Simulation summary

gas-phase dissociation ZnH(OSiMe3) → Zn(OSiMe3) + H | PBE0-D3(BJ)//ωB97X-D3(BJ) (remark: not checked against measurements) | bond dissociation energy at 0 K: 3.36 eV
gaseous YOF, name: fluorooxoyttrium | ωB97M-V//ωB97X-D3(BJ) | energy of the optimised cation relative to the vertically ionised molecule: -0.57 eV | change in anion energy upon geometry optimization from the neutral structure: -0.06 eV
Si-terminated HfSi(210) slab with SiClCH3 adsorbed (bulk axes b < c < a) | rev-vdW-DF2 (remark: some starts fell apart, so it may be short-lived) | q_Bader(ads): -0.48 e | Δφ on adsorption at 1.07 nm² per adsorbate: -0.15 eV | highest unscaled harmonic adsorbate frequency ω_max: 3036 cm⁻¹
AlSb in F-43m, slip by 1/2[1-10] on (111), in the shuffle set, with 2×10²⁰ free electrons per cm³ | PBEsol on r²SCAN geometries (remark: not checked against measurements) | γ_usf, relaxed parallel as well as perpendicular to the slip plane: 677 mJ/m²
reaction Rh(cyclo[CH2CHCHCHCHCH])(MeCp)* → Rh(MeCp)* + cyclo[CH2CHCHCHCHCH]* on Rh(111) | rev-vdW-DF2 (remark: the barrier may be too low, as DFT didn't follow the whole path; the barrier may be far too high, as the path may not begin at the reactant's lowest pose) | d_TS(Rh-C), breaking bond: 2.42 angstrom | magnitude of the imaginary frequency at the transition state in the rigid-slab approximation: 81 cm⁻¹ | net adsorbate charge at the transition state from Bader analysis: -0.20 e | zero-point energy correction to the forward activation energy: -0.04 eV
amorphous InZnO_x (In/Zn = 1/2), O atom (bonded to 3 In and 1 Zn; 2.68 Å from the defect) at an O vacancy (charge +2; the missing O was bonded to 4 In; nearest metals In at 2.1 Å, In at 2.2 Å, In at 2.4 Å, In at 2.8 Å and Zn at 3.0 Å) | r2SCAN (remark: not checked against measurements; a learned potential made the glass; includes a lasting rearrangement of the glass; without the cell's charged background, about 0.2 eV higher per unit of positive charge; with the core hole its sign may differ) | initial-state O 1s core-level shift (CLS) from the mean O binding energy in the defect-free film: 0.12 eV | initial-state oxygen 1s core-electron binding energy minus that of the same atom without the defect: -0.07 eV
atomic O adsorbed on bare hexagonal La2O3(0001), coverage 0.83 per nm² | r²SCAN+rVV10 | shortest adsorbate–surface O–La distance: 2.62 angstrom | minimum O_ads–O_surf bond length: 1.47 angstrom
gaseous MoF5(NHtBu), name: (tert-butylamido)pentafluoromolybdenum | ωB97M-V//ωB97X-D3(BJ) | nitrogen 2p content of the orbital vacated by vertical electron removal: 51 % | carbon 2p content of the orbital vacated by vertical electron removal: 16 % | molybdenum 4d content of the orbital vacated by vertical electron removal: 14 % | fluorine 2p content of the orbital vacated by vertical electron removal: 14 % | root-mean-square orbital radius r_rms of the electron removed by vertical ionization: 1.8 angstrom
Ru–hfac bond cleavage on Ru(0001) (Ru(hfac)(CO)2* → Ru(CO)2* + hfac*), hfac: hexafluoroacetylacetonate | rev-vdW-DF2 (remark: this method puts whole depositions too far uphill) | energy change of the surface reaction, each species adsorbed on its own: -0.01 eV
gas-phase ion-pair formation e⁻ + ZrMeF → ZrF⁺ + CH3⁻ + e⁻ | CCSD(T)//ωB97X-D3(BJ) (remark: not checked against measurements; a ground state's spin is unsure) | thermodynamic threshold (T = 0 K): 9.60 eV
bare C54-TiSi2(001) substrate against an amorphous SiO2 substrate with 4.1 × 10¹⁴ OH/cm², initial uptake of HfCl4 after the inhibitor trimethoxy(propyl)silane (100 Pa; a full layer wherever it stays), precursor at 10 Pa | transition-state theory on optB88-vdW//r²SCAN+rVV10 (no better than guessing on published processes) (remark: r2SCAN+rVV10 missed its lab check on sticking probabilities; first steps on ideal surfaces, not a film's selectivity; one patch of a glass that a learned potential made; the slab has a lower form; this approach missed its lab check on selectivity; uptake on TiSi2(001) is rough) | log10 of the uptake rate ratio, TiSi2(001) versus SiO2, 150 °C: 0.0 | log10 of the uptake rate ratio, TiSi2(001) versus SiO2, 250 °C: 7.7 | log10 of the uptake rate ratio, TiSi2(001) versus SiO2, 350 °C: 7.3
scandium trialuminide (Al3Sc) in Pm-3m, O trapped at a vacancy of Sc, O next to 3 Al | r2SCAN | O LVM energy (lowest of 3 modes, fixed host): 32 meV | O vibrational energy ħω (middle of three modes, frozen host lattice): 72 meV | highest vibrational mode energy ħω of O (host atoms fixed): 72 meV
self-trapped hole center in the peroxide configuration (q = +2) in amorphous In-Ga-Zn oxide (3:1:2 cation ratio), on atoms within a few Å of an O site at the top of the valence band, originally bonded to Zn at 1.96 Å, In at 2.05 Å, In at 2.07 Å | DD-PBE0 (remark: a learned potential made the glass; not checked against measurements, and a related check on crystals missed; one site in one model) | (+2/0) transition level below the conduction band: 1.72 eV | (+2/0) transition level above the valence band: 1.22 eV
the gas-phase reaction Si(allyl)(OMe)3 → Si(OMe)3 + allyl | a collision-limit estimate on ωB97M(2)//PBE0-D3(BJ) (remark: not checked against measurements) | common logarithm of an upper bound on the high-pressure-limit rate constant in s⁻¹ at 200 °C: -18.5 | common logarithm of an upper bound on the high-pressure-limit rate constant in s⁻¹ at 300 °C: -11.9 | common logarithm of an upper bound on the high-pressure-limit rate constant in s⁻¹ at 400 °C: -7.2
Hf2Si2O5N2 (amorphous), reaction Hf-N + NH3 → Hf-NH2 + H-N of one molecule with one Hf-N bond, at one 2 Å bond picked as typical, with the attacked Hf bonded to 5 O and 1 N, and the leaving N to 2 Si and 1 Hf at angles of 100° and 139° to the bond, before the molecule comes | r²SCAN+rVV10 (remark: a learned potential made the glass) | partial charge of the attacked hafnium from Bader analysis: 2.53 e | q_Bader(leaving N): -2.10 e
Ge in Fd-3m, Bi on Ge's site at the coherent twin boundary on (111), charge +1, relative to its site in the bulk | HSE06 on r²SCAN geometries (VASP) (remark: not checked against measurements) | relative energy of the site with local hexagonal stacking at a distance of 1.2 Å from the middle of the fault: -0.063 eV | segregation energy in a cubic-stacked layer 2.1 Å from the fault centre: -0.017 eV
fcc Ir(111) / ~10 Å melt-quenched Ta2N / fcc Ir(111) junction, the lowest in energy of 3 small samples, listed from the bottom up, close-packed rows parallel, the two leads twinned | LAK + Landauer transport (remark: the same calculation in r2SCAN missed its lab check on sharp joins of pure metals; a learned potential made the glass) | specific resistance: 3.74 fΩ m² | mean electron reflection probability: 87.5 % | ballistic Landauer conductance per unit area: 0.2336 ×10¹⁵ S/m²
lone In atom on a substrate-free pristine hexagonal bilayer SiO2 membrane | r²SCAN+rVV10 (remark: not checked against measurements) | trans-sheet penetration energy barrier measured from the as-landed position: 1.29 eV
tungsten monocarbide (WC) in P-6m2, dissolved Ru, rich limits set by the pure elements or spontaneous vacancies, ignoring other compounds | optB86b-vdW on r²SCAN geometries (remark: the same calculation in r2SCAN missed its lab check) | equilibrium activation energy for diffusion by the W vacancy mechanism, relative to its most stable site (W-rich limit): 10.33 eV | equilibrium activation energy Q for diffusion via W vacancies in the C-rich limit, measured from its lowest-energy site: 9.84 eV
single Fe atom on freestanding pristine monolayer 1T-HfSe2 | RPBE on r²SCAN+rVV10 geometries (remark: not checked against measurements) | trans-sheet penetration energy barrier measured from the as-landed position: 2.02 eV
V_O near the a-SiO2/a-InGaZnO4 interface, model 2, 0.5 Å into the amorphous InGaZnO4 from interface 2 | TASK (remark: one site in one model; shallow levels aren't counted; the defect moves or rebonds away from this site; a lower structure may be missing) | thermodynamically stable charge state with E_F at the valence band maximum of amorphous InGaZnO4: 2 e | stable charge state at the CBM of amorphous InGaZnO4: 0.00 e
SiHCl2 on Si-terminated CoSi2(111) with a preadsorbed CH2CHCH2 density of 6.3 × 10¹⁴ cm⁻², 1.12 nm² cell | optB88-vdW//rev-vdW-DF2 (remark: the same calculation in rev-vdW-DF2 missed its lab check on clean surfaces; the surface itself rearranges; an adsorbed state may be short-lived; the search may have missed a lower arrangement of the layer) | ΔE_f (vs. HCl(g), SiH4(g), H2(g)): -0.64 eV
nickel monosilicide (NiSi) in Pnma, free-standing 1.84 nm thick (010) film, 11 atomic layers, with 3.5 H atoms/nm² adsorbed in an ordered layer on the top face, 300 K, current along [100] | RPBE on rescaled r²SCAN geometries (remark: not checked against measurements) | ballistic conductance per unit width G/W: 11.7 G₀/nm | ballistic electrical conductance divided by cross-section area: 0.486 ×10¹⁵ S/m² | Sharvin conductance per unit area relative to the bulk value: 0.762 | electrical conductivity normalized to the bulk value for the same constant relaxation time: 0.552 | fraction of the adsorbate-free film's ballistic conductance along the same lattice direction: 0.822
alpha-aluminum(III) oxide in R-3c, point defect Y_Al, charge +1, spin 1/2, about C1 symmetry, nucleus: O with 3 Al at 1.88 to 1.99 Å, with the most spin | DD-PBE0 on HSE06 geometries | isotropic part of the ¹⁷O hyperfine tensor: -50.1 MHz | anisotropic ¹⁷O hyperfine coupling constant b (A∥ = a + 2b): -112 MHz | ¹⁷O NQCC: -12.2 MHz | local spin population from Voronoi analysis: 0.699 electrons